Calculated properties

According to CHGNet 0.3.0 (machine-learned potential), Ruddlesden-Popper Sr2SnO4 in I4/mmm has an average volume per atom of 15.4 Å³/atom.
At the GGA-PBE level, MgZn2O3 in No. 44 (+1% biaxial strain parallel to (001)) shows a static dielectric constant κ of 8.6.
According to GGA-PBE, Cd3InGaO6 in No. 160 (remark: doubtful: it includes the strain energy of another functional's geometry) has an E_f of -1.20 eV atom⁻¹.
At the DFT-LDA level, InAs in No. 205 (remark: doubtful: the k-mesh, or the interpolation on it, may be too coarse) shows a G_VRH of 19.58 GPa, a Hill-averaged Young's modulus of 53.05 GPa, an elastic constant C11 of 85.29 GPa, an elastic constant C12 of 48.71 GPa, an elastic constant C44 of 20.49 GPa and a Hill-averaged Poisson ratio of 0.355. As measured, InAs (F-43m) has a shear modulus of 28 GPa, a Young's modulus of 74 GPa and a Poisson's ratio of 0.28 (polycrystal).
According to PET-MAD-S 1.6 (machine-learned potential), CsGeClI2 in No. 123 (remark: without LO-TO splitting) has a highest optical phonon frequency at Γ of 83 cm-1.
At the rev-vdW-DF2 level, CoNi3Si8 in No. 139 (remark: doubtful: it includes the strain energy of another functional's geometry) shows an E_f of -0.38 eV atom⁻¹.
At the GGA-PBEsol level, AuAgIn in No. 160 (remark: doubtful) shows an average Fermi velocity of 9.823 10⁵ m/s.
At the DFT-LDA level, a two-dimensional structure of CdCl2 (biaxial strain ε_∥ = -0.8%) (remark: without LO-TO splitting) shows a highest optical phonon frequency at Γ of 247 cm-1.
At the PET-OMat-S (machine-learned potential) level, Al2GaN3 in I4/mmm shows an E_f of -0.84 eV atom⁻¹.
At the GGA-PBE level, InGaP2 in No. 156 (lattice parameters set to InGaAs2 values) (remark: doubtful) shows an elastic constant C44 of 28.54 GPa, a Hill-averaged Poisson ratio of 0.143, a polycrystalline longitudinal sound velocity of 4.411 km/s, a transverse acoustic velocity v_T in polycrystalline form of 2.847 km/s and a Debye temperature derived from elastic moduli of 311.3 K.
According to PET-OMat-S (machine-learned potential), Nb3W2Mo in P3m1 (+0.8% uniaxial strain along [11-20]) has a total energy per atom referenced to zero strain of 0.501 meV/atom and a longitudinal stress in uniaxial tension (+) or compression (−) of 1.176 GPa.
At the GW (G₀W₀@PBE) level, AgNO2 in No. 44 (uniaxial strain ε = -1.2% along [100]) shows a calculated min. direct gap of 3.498 eV.